DFT results

## gaseous C2HF, name: fluoroacetylene
B2GP-PLYP-D3(BJ)//ωB97X-D3(BJ) results
remark: not checked against measurements; the ion is at best metastable
VDE of the anion: 1.25 eV

## a-InGaZnO4 with OH coverage of 6.9 nm⁻², F atom (in F4HOW; bonded to W; accepting an H bond from O; one of 4 alike) of the adsorbed product of the step O-WF5* + H2O → O-WF4(OH)* + HF (earlier: WF6 binds at O-H and loses F as HF), adsorbate coverage of 0.86 per nm²
HSE06 ΔSCF on r2SCAN+rVV10 geometries results
remark: not checked against measurements; one small patch, and a learned potential made the glass; the surface is metastable, as it has a lower form; the product may have lower forms
ΔEB(F 1s) relative to W-bonded F in WF6 gas: -3.50 eV